amorphous Ga2O3, O atom (bonded to 3 Ga; 3.14 Å from the defect) at interstitial H (charge +1; as a hydroxyl; nearest metals Ga at 2.4 Å, Ga at 2.5 Å, Ga at 2.6 Å, Ga at 2.7 Å and Ga at 3.2 Å) by HSE06 on r2SCAN geometries (remark: such values missed their lab check; a learned potential made the glass) => C_Q(¹⁷O) 6.35 MHz
amorphous InGaZnO4, Ga atom (bonded to 4 O; 2.94 Å from the defect) at interstitial H (charge +1; as a hydroxyl; nearest metals Ga at 2.3 Å, In at 2.6 Å, Ga at 2.6 Å, Zn at 2.7 Å and Ga at 2.9 Å) by r²SCAN (remark: not checked against measurements; a learned potential made the glass; without the cell's charged background, about 0.2 eV higher per unit of positive charge; with the core hole its sign may differ) => initial-state Ga 1s core-level binding energy shift relative to the Ga average in the defect-free film 0.04 eV, initial-state Ga 1s core-level binding energy shift relative to the same atom in the defect-free structure 0.10 eV
HCl_ads → Cl_ads + H_ads on the (321) surface of molybdenum by r2SCAN+rVV10//rev-vdW-DF2 (remark: not checked against measurements) => ΔE of reaction with adsorbates at infinite separation -3.00 eV
gas-phase dissociation ZrCl3(NEt2) → ZrCl3 + NEt2 by ωB97M-V//ωB97X-D3(BJ) (remark: not checked against measurements) => bond dissociation energy at 0 K 3.84 eV
van der Waals bilayer of MoSSe in AbA BcB registry with the Se sides of its two Se-Mo-S layers facing each other, sites lettered from the bottom, anions in capitals, doped by two symmetric gates, carriers at 300 K, atoms held fixed, steps are vacuum above minus below, each extrapolated to the plane midway between the outermost atoms by r2SCAN+rVV10 (remark: this method missed its lab check) => electrostatic potential difference across the stack at an electron concentration of 3×10¹³ cm⁻² -11.8 mV
Au2Ga [Cmc21], r2SCAN structure, axes a < c < b by r2SCAN with spin–orbit coupling => ρ₀λ product along a (constant mean free path approximation) 23.1 ×10⁻¹⁶ Ω m², ρλ along the b axis at constant λ 25.9 ×10⁻¹⁶ Ω m², (ρ₀λ)_c, constant mean free path 29.6 ×10⁻¹⁶ Ω m², constant-mean-free-path ρλ (harmonic mean over the three principal axes) 25.9 ×10⁻¹⁶ Ω m²
alpha-As2Se3, W interstitial (W_i) by HSE (remark: a lower state may be missing; spin-orbit coupling matters here, and is left out; less sure for a partly filled d or f shell; this method missed its lab check) => ε(+/3+) − Ev 0.48 eV, Ec − ε(+/3+) 1.57 eV, ε(0/+) − Ev 0.96 eV, Ec − ε(0/+) 1.10 eV, ε(2-/0) − Ev 1.56 eV, Ec − ε(2-/0) 0.50 eV
bond cleavage in CH3N* yielding CH2N* and H* on the Mo/N-terminated (001) facet of β-phase Mo2N by r2SCAN+rVV10//rev-vdW-DF2 (remark: not checked against measurements) => ΔE of reaction with adsorbates at infinite separation -0.25 eV